crystal	theory	remark	ΔE$_{form}$ (ref. SiH$_4$(g) and H$_2$(g)) [eV]
SiH$_2$ adsorbed on the Ir(100) surface	optB88-vdW//rev-vdW-DF2	the same calculation in rev-vdW-DF2 missed its lab check	-1.83